LiAgGa2Se4 in I-4 by HSE06 -> hole mass (harmonic mean over directions) 0.477 m_e, shear modulus (Hill average) 19.78 GPa, Young's modulus (Hill average) 51.87 GPa, highest zone-centre vibration of the computed cell 318.1 cm⁻¹, energy of mixing from AgGaSe2 and LiGaSe2 in the I-42d structure -1.299 meV/atom, Poisson's ratio (Hill average) 0.311
Mg2CdZnSe2S2 in Cm by vdW-DF-C09 (remark: doubtful) -> hole mass (harmonic mean over directions) 0.532 m_e
Al2In2AsSb3 in C2 by r2SCAN -> hole mass (harmonic mean over directions) 0.134 m_e, highest zone-centre vibration of the computed cell 327.0 cm⁻¹, energy of mixing from In4AsSb3 and Al4AsSb3 in the I-42m structure 0.705 meV/atom
strontium aluminum niobate (Sr2AlNbO6) in P4/mmm by r2SCAN+rVV10 -> hole mass (harmonic mean over directions) 1.266 m_e
Rb3SbF6 in R3 by PBEsol (remark: doubtful) -> hole mass (harmonic mean over directions) 6.005 m_e
KRb3I4Br2Cl2 in P1 by HSE06 (remark: doubtful) -> hole mass (harmonic mean over directions) 2.398 m_e
GeSi4C4Sn in I-4 by optB88-vdW (remark: doubtful) -> hole mass (harmonic mean over directions) 0.671 m_e
K3Sc2AlSb3H3 in R3 by r2SCAN (remark: doubtful) -> hole mass (harmonic mean over directions) 4.499 m_e
Rb2MgThSe4 in P2/m by r2SCAN+D3(BJ)+SOC -> hole mass (harmonic mean over directions) 0.762 m_e
CsRbSr2P2 in P4mm by PBEsol+D3 -> hole mass (harmonic mean over directions) 0.693 m_e
Mg5Sn3Se8 in R-3m by PBEsol (remark: doubtful: the gap is so narrow that the bands may be inverted) -> hole mass (harmonic mean over directions) 0.520 m_e
Ga2Te2BrI in Cm by rVV10 -> hole mass (harmonic mean over directions) 0.320 m_e, shear modulus (Hill average) 8.72 GPa, Young's modulus (Hill average) 22.58 GPa, Poisson's ratio (Hill average) 0.294
PbGaAlS4 in P4/nbm by r2SCAN+rVV10+SOC -> hole mass (harmonic mean over directions) 0.423 m_e
LiScRhSb in F-43m by PBEsol -> hole mass (harmonic mean over directions) 0.375 m_e, shear modulus (Hill average) 62.10 GPa, Young's modulus (Hill average) 158.8 GPa, elastic constant C11 170.6 GPa, elastic constant C12 94.23 GPa
Pb4SSeTe2 in Pmm2 by PBEsol (remark: doubtful: the gap is so narrow that the bands may be inverted) -> hole mass (harmonic mean over directions) 0.096 m_e
K2CrH5 in P4/mmm by r2SCAN (remark: not the ground state; doubtful) -> hole mass (harmonic mean over directions) 8.514 m_e
CaAl2Te4 in I422 by r2SCAN -> hole mass (harmonic mean over directions) 0.511 m_e, shear modulus (Hill average) 12.67 GPa, Young's modulus (Hill average) 33.13 GPa, elastic constant C11 32.86 GPa, elastic constant C12 28.20 GPa
Sn4Se7S in Cm by r2SCAN+rVV10 -> hole mass (harmonic mean over directions) 0.528 m_e
KCuCdS2 in Cmme by r2SCAN (remark: doubtful) -> hole mass (harmonic mean over directions) 1.233 m_e
Li4Sr3SnPbN6 in Cm by PBEsol (remark: doubtful) -> hole mass (harmonic mean over directions) 0.593 m_e
GaAl2P2Sb in Imm2 by r2SCAN -> hole mass (harmonic mean over directions) 0.260 m_e, shear modulus (Hill average) 44.98 GPa, Young's modulus (Hill average) 112.6 GPa, Poisson's ratio (Hill average) 0.252, Vickers hardness (empirical estimate) 6.792 GPa
Ca2CN2BrI in Cm by optB86b-vdW (remark: doubtful: it relaxed to a cell whose proportions differ from the given one's by over 8%) -> hole mass (harmonic mean over directions) 0.911 m_e
NaMg2AlS4 in I-42m by PBEsol (remark: doubtful) -> hole mass (harmonic mean over directions) 1.735 m_e
Rb2PbZn2S4 in C2/m by mTASK -> hole mass (harmonic mean over directions) 1.179 m_e